First-principles data

At the PET-OMAD-S (machine-learned potential) level, In4GaAlAs5P (Cm) shows a volume of 26 Å³ per atom.

At the r2SCAN level, Mg2Zn2S3Te (Amm2) shows a volume of 23 Å³ per atom.